GaRu3NbTi [#38] was studied in HSEsol, where its volume per atom equals 14.1 Å^3/atom.